According to r2SCAN+rVV10//rev-vdW-DF2, Al(CH3)2Br on Al-terminated Al3Ti(110) (remark: the same calculation in rev-vdW-DF2 missed its lab check on binding energies; an adsorbate has partly split; some starts fell apart, so it may be short-lived) has a Gibbs free energy change on adsorption (harmonic) at 200 °C and 10 Pa of 0.11 eV, a Gibbs free energy change on adsorption (harmonic) at 300 °C and 10 Pa of 0.38 eV and a Gibbs free energy change on adsorption (harmonic) at 400 °C and 10 Pa of 0.64 eV.

At the ωB97M-V/SMD//B3LYP-D4 with no outer waters level, the aqueous conversion of [ScF2(H2O)4]⁺ (octahedral, singlet) to [ScF2(H2O)6]⁺ (dodecahedral, singlet) (reaction balanced with liquid water) (remark: not checked against measurements) shows a change in standard Gibbs free energy at 25 °C of 31.0 kJ mol⁻¹.

According to optB88-vdW//r2SCAN+rVV10, the reaction SiH3Me → SiH2Me* + H* (SiH3Me = methylsilane) on amorphous Al2O3 film surface with an areal OH density of 7.2/nm² (in-plane cell area 1.11 nm²) (remark: r2SCAN+rVV10 missed its lab check on barriers; includes a surface proton's move; one patch of a glass that a learned potential made; the slab has a lower form) has an activation barrier relative to the adsorbed state of 1.06 eV.

According to HSE06 on r2SCAN geometries, an In atom (bonded to 5 O; 2.97 Å from the defect) at interstitial H (charge +1; as a hydroxyl; nearest metals In at 2.6 Å, In at 2.7 Å, In at 2.7 Å, In at 2.8 Å and In at 3.0 Å) in amorphous In-Zn oxide (In:Zn = 5:1) (remark: such values missed their lab check, which had only other elements; a learned potential made the glass) has a nuclear quadrupole interaction constant C_Q(¹¹⁵In) of 219 MHz.

At the r2SCAN-D4/SMD//B3LYP-D4 with 12 explicit outer waters level, the aqueous equilibrium [Sr(H2O)9]²⁺ + Cl⁻ ⇌ [SrCl(H2O)7]⁺ + 2 H2O (remark: the same calculation in ωB97M-V/SMD missed its lab check; the method's mean absolute error on like measurements is 1.9 log units) shows a log10 of the stability constant at 25 °C of -1.2.

According to r2SCAN-D4//PBE0-D3(BJ), the gas-phase reaction CHCCHCHCCH → CHCCHCCCH + H has a ΔH_rxn at 298 K of 391.7 kJ mol⁻¹.

According to DD-RSH-CAM, N at an interstitial site in rhombohedral ZnInGaO4 (indium gallium zinc oxide) (R3m) (remark: a lower state may be missing; a further charge may be stable; this method missed its lab check) has a most positive stable charge state of 3 e and a lower limit of the stable charge states of 0.00 e.

At the ωB97M-V//ωB97X-D3(BJ) level, CH2FO⁻(g) → HCHO(g) + F⁻(g) (parent molecule: fluoromethoxy radical) (remark: not checked against measurements) shows a 0 K dissociation energy of 1.01 eV.

According to HSE06 on r2SCAN+rVV10 geometries, 2H-MoS2 (P63/mmc) with Ta on 4.17% of the Mo sites (7.7×10²⁰ cm⁻³) (bulk layered crystal, periodic array of neutral dopants, at the undoped r2SCAN+rVV10 lattice, no spin-orbit coupling) (remark: this method missed its lab check) has a hole conductivity effective mass of 0.808 m_0 and a plasma energy E_p without background dielectric screening of 1.15 eV.

According to LAK on r2SCAN geometries, an O atom (bonded to 3 Ga at 1.86 to 1.93 Å) in amorphous oxide of In and Ga in the atomic ratio 1:2 (quenched structure 2, no defects) (remark: such values missed their lab check; a learned potential made the glass) has a ¹⁷O NMR quadrupolar coupling parameter C_Q of 5.19 MHz.

At the DD-r2SCAN level, a F dopant on a C site in 4H-silicon carbide (C_h site, net magnetic moment 1 μB at q = 0 and 0 μB at q = -1, not the lowest-energy form but a metastable one at q = 0) shows a (0/-1) acceptor level above the valence band of 3.11 eV and a (0/-1) acceptor level below the conduction band of 0.39 eV.

At the DFT (r2SCAN) level, Re segregant at the N-terminated Mo(110)/TiN(111) coincidence interface (on the highest-compression Mo site, 1 solute per 0.98 nm², 14:13 surface-cell ratio, 0.8° in-plane rotation, TiN under 0.2% and -2.7% strain) (remark: not checked against measurements; an idealized interface, with no sites tried inside the TiN) shows an E_seg vs. substitutional solute in bulk Mo (E_seg < 0: segregation favored) of 0.74 eV.

According to rev-vdW-DF2, the splitting of Nb(CO)3* into Nb(CO)2* and CO* on the NbSi2(10-12) surface with silicon as the outermost layer (remark: this method puts whole depositions too far uphill) has a ΔE_r (each adsorbed species calculated separately) of -0.01 eV.

According to ωB97X-D3(BJ), gaseous WF5(OEt)⁻ (doublet, anion of: ethoxopentafluorotungsten) has a largest angle subtended at W by F and O of 174 °.

According to r2SCAN+rVV10, an isolated Mo atom on unsupported graphene with a tetravacancy centred on one C site, its three neighbours also missing (adsorption minimum, periodically repeated 68-atom sheet) has a work function of the face carrying the atom of 4.81 eV.

At the rev-vdW-DF2//r2SCAN+rVV10 level, the reaction Hf(OtBu)4 → C16H35HfO4* + H* (by C-H scission; Hf(OtBu)4 = tetrakis(tert-butoxo)hafnium) at a full inhibitor layer of (dimethylamino)trimethylsilane (bound by SiMe3(NMe2) → SiC5H14N* + ½ H2; 2.0 per nm²), less one molecule per cell, on bare W(110) (1.48 nm² cell) (remark: not checked against measurements) shows a ΔE_TS (vs. separated reactants) of -0.41 eV, an activation barrier relative to the adsorbed state of 0.73 eV, a ΔE_TS, inhibited minus uninhibited surface, each at its best site of 1.82 eV and a reaction energy to the adsorbed products, relative to the separated reactants of -1.47 eV.

According to r2SCAN+rVV10, Pt_3 cluster on Si(100)-(2×1) with H on both dimer atoms, one apiece (putative ground state, reactive adsorption included) (remark: may include a change of the surface itself; it reacts with the surface, and a lower structure may well be missing) has a min. d(Pt–Pt), intracluster of 2.67 Å, a closest contact with a surface H atom of 1.77 Å, a cluster net charge from Bader analysis of -3.76 e, a m_s of the cluster (Hirshfeld, net) of 0.0 μ_B and an adhesion energy of the cluster to the support, without cluster relaxation energy (positive = attractive) of 11.92 eV.

According to PBE0-D3(BJ)//ωB97X-D3(BJ), the pre-reactive complex for gas-phase ligand exchange between RuF5 and Al(CH3)3 to form Ru(CH3)F4 and Al(CH3)2F (2S + 1 = 4) (remark: not checked against measurements) has an enthalpy minus the summed enthalpies of the isolated reactants, all at 298 K of -151.9 kJ mol⁻¹.

At the ωB97M-V/SMD//B3LYP-D4 with no outer waters level, [Co(SO4)(OH)(H2O)4]⁻ in aqueous solution (octahedral, quartet, ligand bound by 1 sulfuryl O; ligand, in any protonation state: sulfate) shows a Wiberg bond order from Co to the ligand's sulfuryl O of 0.17, a Wiberg index for the cobalt–hydroxide bond of 0.34, a minimum Co–water Wiberg bond order of 0.12 and a largest Co–O(water) Wiberg bond index of 0.14.

According to DLPNO-CCSD(T)/CBS//B3LYP-D4 plus ωB97M-V/SMD solvation, the aqueous cleavage of the Si-H bond of Si(OSiH3)(SiH3)(OH)-H (a cluster model of silicon with oxygen) by water (associative mechanism, in pure water, 3 extra water molecules treated explicitly) (remark: this method missed its lab check) has a relative Gibbs energy of the pre-reactive complex (25 °C, separated reactants as zero) of 19.1 kJ mol⁻¹, a free energy of TS1 with respect to the isolated reactants at 25 °C (Si–O formation with 2 H transfers) of 99.8 kJ mol⁻¹, a ΔG(separated reactants → intermediate adduct) at 25 °C of 92.8 kJ mol⁻¹, a free energy of the Si–H cleavage/H-transfer transition state TS2 at 25 °C relative to the reactants at infinite separation of 103.4 kJ mol⁻¹ and a relative Gibbs energy of the post-reaction complex (25 °C, separated reactants as zero) of -71.6 kJ mol⁻¹.

At the r2SCAN+rVV10 level, a C atom (in C9H24HfN3O3; bonded to 3 H and N; one of 3 alike) of the adsorbed product of the step O-Hf(NEtMe)3* + O3 → O-Hf(NEtMe)2(NMeCHMe-OOOH)* (earlier: Hf(NEtMe)4 binds at O-H and loses NEtMe as HNEtMe) on (101)-oriented α-cristobalite SiO2 with a single-silanol surface concentration of 4.9 × 10¹⁴ cm⁻² (adsorbate coverage of 0.61 per nm²) (remark: the product may have lower forms) shows a distance from C to its nearest bonded H neighbour of 1.09 Å, a longest C-H bond distance of 1.10 Å, a C-N bond distance of 1.45 Å and a z − z(top heavy atom of the adsorbate-free surface) of 3.2 Å.

According to ωB97X-D3(BJ), gaseous Cu(allyl)⁻ (doublet, rearranged, anion of: (allyl)copper) has a ZPE of 1.847 eV.

According to PBE0-D3(BJ)/SMD//B3LYP-D4 with no outer waters and a literature proton hydration energy, the aqueous acid–base equilibrium [GeF(OH)3(H2O)] ⇌ H⁺ + [GeF(OH)4]⁻ (remark: the same calculation in ωB97M-V/SMD missed its lab check; the method's mean absolute error on like measurements is 4.1 log units) has a −log₁₀ K_a (T = 25 °C) of 5.4.

At the PW6B95-D3(BJ)//ωB97X-D3(BJ) level, the reactant complex of the gas-phase insertion WOF4 + SiH2 → WO(SiH2F)F3 (singlet) (remark: not checked against measurements) shows an enthalpy minus the summed enthalpies of the isolated reactants, all at 298 K of -39.7 kJ mol⁻¹.